At the HSE06 level, a Si vacancy with added H near the interface of Si4O5N2 on Si(001) (3.4 Å into the Si from interface 1) (remark: one site in one model; a nearby site is lower; a lower state of another sort isn't counted; a broken-symmetry spin state; not checked against measurements) shows a binding energy relative to interstitial H at a depth of 5.5 Å in the Si (positive if bound) with the Fermi level at Si midgap of 2.29 eV.